According to r²SCAN, Sc<sub>2</sub>Zn<sub>5</sub>Al intermetallic (Amm2) has a volume of 16 Å³/atom. According to r²SCAN, YNiZnGa2 (I-4m2) has a calculated band gap of 0.0 eV. According to r²SCAN, La<sub>2</sub>PtAl<sub>6</sub> intermetallic (P-3m1) has a bulk modulus of 77 GPa. According to r²SCAN, Mo<sub>3</sub>C<sub>2</sub> (molybdenum carbide) (R-3c) has a states at the Fermi level of 0.75 per eV per atom. At the r²SCAN level, CrCoNi<sub>2</sub> intermetallic (I-4m2) shows a site moments (Cr) of 2.46 μB and a site moments (Co) of -1.61 μB. According to r²SCAN, 121Sb Mössbauer spectroscopy of Ca<sub>2</sub>PdPt<sub>3</sub>Sb<sub>4</sub> (calcium palladium platinum antimonide) (P-4m2) has a mean isomer shift against InSb of 0.56 mm/s. At the r2SCAN+rVV10 level, Cs<sub>2</sub>CrSe<sub>3</sub> (cesium chromium selenide) (Cmcm) shows a calculated whole band gap of the insulating spin of 1.68 eV. At the r²SCAN level, MnCrVSe<sub>4</sub> (manganese chromium vanadium selenide) (Cm) shows an energy of formation of -0.9 eV/atom. According to r²SCAN, La<sub>5</sub>YCo<sub>3</sub> intermetallic (C2/m) has an energy of formation of 0.0 eV/atom. At the r²SCAN level, Sr<sub>3</sub>Zn<sub>3</sub>Si (strontium zinc silicide) (C2/m) shows a plasma frequency of 2.62 eV, a rms Fermi velocity of 3.40 ×10⁵ m/s, a resistivity times mean free path of 27.0 ×10⁻¹⁶ Ω m², a lowest plasma frequency of 1.80 eV, a highest plasma frequency of 3.36 eV and a resistivity times mean free path along best axis of 17.5 ×10⁻¹⁶ Ω m². According to r²SCAN, Fe<sub>3</sub>Ni<sub>4</sub> intermetallic (I4/mmm) has a nearest neighbours (Fe–Ni) of 2.40 Å. At the r²SCAN level, LiGd(CN<sub>2</sub>)<sub>2</sub> (P2<sub>1</sub>/m) shows a net moment of 0.0 μB/atom. At the r2SCAN+rVV10 level, OsC<sub>4</sub>O<sub>4</sub>Cl<sub>2</sub> (tetracarbonyldichloroosmium(II)) (C2/c) shows a mean electron mass of 2.50 m_e. According to r2SCAN+U, BaPuTi<sub>2</sub>O<sub>6</sub> (barium plutonium titanium oxide) (P4/mmm) has an electrons per atom (filled shells, Ti 3d) of 2.0, a band centre from the Fermi level (filled shells, Ti 3d) of -5.45 eV, an electrons per atom (filled shells, O 2p) of 5.0 and a band centre from the Fermi level (filled shells, O 2p) of -5.47 eV. At the r2SCAN+SOC level, K<sub>2</sub>Zr(PO<sub>4</sub>)<sub>2</sub> (P-3) shows a r2SCAN gap with the coupling of 5.35 eV. At the r2SCAN+SOC level, KNaY<sub>2</sub>Cl<sub>8</sub> (potassium sodium yttrium chloride) (P2/m) shows a r2SCAN gap with the coupling of 4.67 eV. According to r2SCAN+rVV10, C14H14Cl2N4O4 (P21/c) has a calculated band gap of 2.1 eV. At the r²SCAN level, Ni9GaSb2 (P4/mmm) shows a calculated band gap with spin-orbit coupling of 0.00 eV. At the r²SCAN level, Ba(ClO<sub>4</sub>)<sub>2</sub>·3H<sub>2</sub>O (P6<sub>3</sub>/m) shows a quadrupole coupling size (Cl) of 0.038 MHz and a highest NQR line (Cl) of 0.019 MHz. According to HSE06, Co2Mn3Fe(PO4)6 (P1) has a calculated least direct gap of 2.17 eV. At the r²SCAN level, Ni<sub>8</sub>Ge<sub>2</sub>P (Immm) shows a unscreened plasma energy of free electrons of 3.91 eV, a least unscreened plasma energy over polarisations of 3.31 eV, a lowest plasmon of 18.68 eV, a plasmonic quality −ε1/ε2 at 633 nm of 0.39, a sunlight absorbed by an opaque piece of 39 % and a daylight through a 10 nm film of 30 %. According to HSE06, NaNdGa<sub>4</sub>Se<sub>8</sub> (sodium neodymium gallium selenide) (Fddd) (remark: 4f levels left out) has a calculated least direct gap of 2.39 eV. According to r²SCAN, Lu<sub>4</sub>MnS<sub>7</sub> (lutetium manganese sulfide) (Cm) has a net moment of 0.0 μB/atom. At the r²SCAN level, Hf3Zr2Ge3 (P63/mcm) shows a states at Fermi level with spin-orbit coupling of 0.42 per eV per atom.